Calculated properties

At the HISS level, complex of one oxygen vacancy and 2 hydrogen atoms near the a-SiO2/a-InGaZnO4 interface (d_int = 5.6 Å (in a-SiO2, from interface #1)) (remark: one site in one model; the passivant doesn't stay bonded at the defect; includes a wider rearrangement of the stack; an unsure charge correction; not checked against measurements) shows a binding energy of 2 H relative to free atoms (positive = bound), with the Fermi level at the valence band maximum of amorphous InGaZnO4 of 11.90 eV and an E_bind(2 H) referenced to free atoms, positive for binding, at E_F = midgap of a-InGaZnO4 of 8.35 eV. According to rev-vdW-DF2, P substituting for one Cu atom at a depth of 1.8 Å in Cu(100) (remark: this method missed its lab check on pure metals) has a formation energy of substitutional P at the Cu site relative to PH3(g) − 3/2 H2(g) and Cu(s) of -0.06 eV and a seg. energy (ref. like site at depth 5.4 Å, negative favors this site) of 0.16 eV. At the rev-vdW-DF2//r2SCAN+rVV10 level, MoCl5 adsorbed on a full inhibitor layer of acetylacetone (enol) (bound by Hacac + OH* → C5H7O2* + H2O; 2.8 per nm²), less one molecule per cell, on native oxide of Co metal (wurtzite CoO(0001) model, 5.7 bridging OH groups per nm²) (1.40 nm² surface unit cell) (remark: not checked against measurements; a surface atom is drawn up, over an unknown barrier; includes a rearrangement of the surface; its electronic state is in doubt; this method nearly closes the oxide's gap) shows an energy change on adsorption of the intact molecule (negative if bound) of -4.06 eV. According to HSE06, O interstitial in an amorphous In-Zn mixed oxide (In:Zn = 1:2 by moles of metal) (site that at defect charge 0 hosts a peroxo group, with three O–Zn bonds of 2.04, 2.05 and 2.11 Å from one O and two of 2.01 and 2.02 Å from the other) (remark: a learned potential made the glass; not checked against measurements, and a related check on crystals missed; one site in one model) has a transition level ε(0/2-) measured from the VBM of 1.77 eV. At the PBEsol level, the band of the antisymmetric C-H stretch of CH2 bonded to C and N (2 modes per cell) at the reacting site after the step Ge-H* + Hf(NEtMe)4 → Ge-Hf(NEtMe)3* + HNEtMe on 2×1-reconstructed (100) face of germanium with one hydrogen atom chemisorbed on every dimer atom (1.3 nm² supercell) (remark: not checked against measurements; the product may have lower forms) shows an IR intensity per cell from the dynamic dipole normal to the surface of 21 km/mol. According to r2SCAN+rVV10, Mg-doped, O-deficient tetragonal ZrO2 (P42/nmc) with Mg on 6.25% of cation sites and compensating vacancies on 3.12% of O sites (coherent with the (001) plane of the polar phase at 0% biaxial strain, in its own most stable orientation, one SQS supercell (Zr30Mg2O62)) (remark: not checked against measurements; the tetragonal cell is distorted, and is tetragonal only on average) has an average ion-clamped dielectric constant ε_∞ of 4.92. At the r2SCAN+rVV10 level, H_S defect in a free-standing 1T-HfS2 monolayer (remark: a shallow level, mostly set by the cell's size; depends on the cell's size; such values missed their lab check) shows a transition level ε(1+/0) measured from the VBM of 1.39 eV, a donor ionization energy (1+/0) of 0.23 eV and a position of the +1/0 defect transition level relative to E_vac of -5.32 eV. At the transition-state theory on rev-vdW-DF2//r2SCAN+rVV10 level, the reaction C6H13S* → C6H13* + S* at a full inhibitor layer of hexanethiol (bound by HexSH → C6H13S* + ½ H2; 6.1 per nm²) on W(110) (clean surface) (1.48 nm² surface unit cell) (remark: r2SCAN+rVV10 missed its lab check on layers' densities and losses; the reference surface relaxed to a lower form) shows an E_a(forward, 250 °C) in the Arrhenius rate law of 0.44 eV, a 250 °C rate constant in the forward direction, as log10(k/s⁻¹) of 8.8 and a log₁₀ of the forward reaction rate per surface site (s⁻¹) at 250 °C, back reaction ignored of 8.8. According to PBEsol + Boltzmann transport with a constant relaxation time, BaPtGe3 in #107 (after r2SCAN structural relaxation) (remark: the same calculation in r2SCAN missed its lab check on Hall coefficients for a constant mean free path; a component's sign depends on the scattering that is assumed) has a low-field ordinary Hall constant at 295 K for a field applied along the a direction (positive if hole-like) of 2.38 ×10⁻¹⁰ m³/C, an ordinary Hall resistivity per unit field ρ_H/B at 295 K for weak B along c (negative for electron-like conduction) of 5.66 ×10⁻¹⁰ m³/C and a direction-averaged ordinary low-field Hall coefficient R_H at 295 K (negative for electrons) of 3.47 ×10⁻¹⁰ m³/C. According to r2SCAN, a Ga atom (bonded to 4 O; 3.60 Å from the defect) at an O vacancy holding two H (charge 0; as two H on metals; the missing O was bonded to 2 In, 1 Ga and 1 Zn; nearest metals In at 1.8 Å, Ga at 2.1 Å, Zn at 2.4 Å, In at 2.4 Å and In at 3.4 Å) in amorphous In-Ga-Zn oxide (In:Ga:Zn = 2:3:1) (remark: such values missed their lab check; a learned potential made the glass) has a nuclear quadrupole coupling constant C_Q of ⁷¹Ga of -8.2 MHz and a quadrupole asymmetry parameter η of 0.17. At the rev-vdW-DF2 level, the reaction Rh(CH2CHCHCH2)Cp(g) + 1/2 CH3CH(CH3)OH(g) → Rh(s) + CpH(g) + 1/2 CH3C(CH2)OH(g) + CH2CHCHCH2(g) (remark: this method missed its lab check, putting depositions too far uphill) shows a reaction energy without zero-point or thermal corrections of 0.48 eV, a reaction Gibbs energy at 200 °C with all gaseous species at partial pressures of 1 bar of -0.48 eV, a reaction Gibbs energy at 300 °C with all gaseous species at partial pressures of 1 bar of -0.67 eV and a reaction Gibbs energy at 400 °C with all gaseous species at partial pressures of 1 bar of -0.85 eV. At the rev-vdW-DF2 level, Ru(EtCp)2 adsorbed on Al-terminated RuAl(100) precovered with 4.3 C2H5 per nm² (1.61 nm² cell) (remark: this method missed its lab check on clean surfaces) shows an energy of adsorption (negative = exothermic) of -0.60 eV and an E_ads − E_ads(clean surface), positive if weaker of 0.15 eV. According to r2SCAN+rVV10 with HSE06 band edges, C on Sb's site in rhombohedral Sb2Te3 in R-3m (remark: an unsure finite-size correction; spin-orbit coupling matters here, and is left out; a charge may not be stable; this method missed its lab check) has a transition level ε(1+/0) measured from the VBM of 0.10 eV, a donor ionization energy (1+/0) of 0.33 eV, an acceptor ionization energy (0/1-) of 0.23 eV and a transition level ε(0/1-) measured down from the CBM of 0.20 eV. According to r2SCAN+rVV10//rev-vdW-DF2, the reaction SiH4* → SiH3* + H* on Si-terminated C54-TiSi2(111) precovered with 17.6 Ti per nm² (1.36 nm² cell) (remark: the same calculation in rev-vdW-DF2 missed its lab check on clean surfaces' barriers; the program warned about an electronic state; an adsorbed state may be short-lived; the saddle is mainly another motion than the bond's breaking) has a reverse activation barrier from the separately adsorbed products of 2.70 eV. At the rev-vdW-DF2//r2SCAN+rVV10 level, the reaction NH3(g) + CH3* → NH2* + CH4(g) (exchange with a surface group; the molecule's H atom bonds to the surface group's C atom, and the rest of the molecule stays on the surface) at a surface Ga atom on otherwise H-passivated GaN(0001) slab in which one Si replaces the nearest like top-layer atom not bonded to the reactive site (θ(H) = 3/4, H adsorbed on a neighbouring Ga atom, in-plane cell area 1.05 nm²) (remark: not checked against measurements) shows an E_ads before reaction (negative = bound) of -1.72 eV, an E(separated products) − E(separated reactants) of -0.64 eV, a reaction energy to the adsorbed product state, referenced to the separated reactants, before desorption of -0.52 eV and an E_des (product) of -0.12 eV. At the CCSD(T)//ωB97X-D3(BJ) level, the gas-phase dissociative electron attachment e⁻ + SnCl2(OMe) → SnCl2 + OCH3⁻ (remark: not checked against measurements) shows a 0 K thermochemical threshold energy of -0.19 eV.